First-principles data

[SevenNet-0 (machine-learned potential)] AuPbO2 (P63/mmc): formation energy from the elements = -0.63 eV per atom
[BLYP+D3] MgZnSe2 (Pmc21), 3 + 3 superlattice: formation energy from the elements = -1.15 eV per atom